Calculated properties

## MgZn6O7 [#44]
PBE+D3(BJ) results
electron effective mass: 0.17 m_e

## BiSeBr [Pnma], on the lattice of BiSBr
r2SCAN+D4 results
electron effective mass: 0.32 m_e

## HfSiC2 [R3m]
GGA-PBE results
remark: doubtful
electron effective mass: 0.64 m_e

## SnGe3Se3Te [#6], +1.5% [010] uniaxial strain
DFT-LDA results
electron effective mass: 0.23 m_e

## BiSbTe3, two-dimensional (2D) nanosheet, strained +0.75% along both in-plane axes
GGA-PBEsol results
electron effective mass: 0.09 m_e

## Al4SiO8 [C2/m], at 1.5 GPa
mBJ results
electron effective mass: 0.46 m_e

## Ga7AlP3As5 [#6]
GGA-PBE results
electron effective mass: 0.07 m_e

## strontium zirconate [#221], fixed SrTiO3 cell
AM05 results
electron effective mass: 0.42 m_e

## CaMgNF [#119]
mBJ results
electron effective mass: 0.41 m_e

## TaVO5 [P21/m], -1.5% biaxial strain in the (010) plane
r²SCAN results
remark: doubtful
electron effective mass: 3.69 m_e

## In2Ga2P3As [Pm]
r²SCAN results
electron effective mass: 0.09 m_e

## Al3As2Sb [P3m1], on the lattice of Ga3As2Sb
GGA-PBEsol results
electron effective mass: 0.32 m_e